{"formula": "(101)-oriented alpha-cristobalite SiO2 with 4.9 Q3 Si-OH surface sites per nm²", "case": "band of the O-C stretch of CH2 bonded to C and O (mixed with the bend of OH bonded to Si; the higher in wavenumber of 2 such; one mode per cell) at the reacting site after the step O-HfCl3* + glycol → O-HfCl2(OCH2CH2OH)* + HCl (earlier: HfCl4 binds at O-H and loses Cl as HCl), cell area 1.6 nm²", "xc": "rev-vdW-DF2", "remark": "the product may have lower forms", "⟨d⟩ of the stretching bonds [Å]": 1.422}
{"formula": "a-Si3N4 surface (4.3 NH2 nm⁻², 4.3 NH nm⁻²)", "case": "band of the antisymmetric N-H stretch of hydrogen-bonded NH2 bonded to Si (one mode per cell) at the reacting site after the step N-H* + SiMe3(NMe2) → N-SiMe3* + HNMe2, cell area 1.2 nm²", "xc": "DFT-PBEsol", "remark": "one small patch, and a learned potential made the glass; the product may have lower forms", "⟨d⟩ of the stretching bonds [Å]": 1.022}
{"formula": "amorphous InGaZnO4 with 6.9 OH per nm²", "case": "band of the O-H stretch of hydrogen-bonded OH bonded to two Zn (one mode per cell) at the reacting site before the step O-H* + O-AlCl2* → (O)2AlCl* + HCl (earlier: AlCl3 monomer binds at O-H and loses Cl as HCl), 1.2 nm² cell", "xc": "rev-vdW-DF2", "remark": "one small patch, and a learned potential made the glass; other bonds also changed, which the equation doesn't show", "⟨d⟩ of the stretching bonds [Å]": 0.985}
{"formula": "Ru(0001) with no preadsorbed species", "case": "band of the symmetric Ru-F stretch of F bonded to three Ru (2 modes per cell) at the reacting site after the step WF5* → WF4* + F* (earlier: WF6 dissociates at its bond to F), cell area 1.0 nm²", "xc": "DFT-PBEsol", "remark": "the product may have lower forms", "⟨d⟩ of the stretching bonds [Å]": 2.231}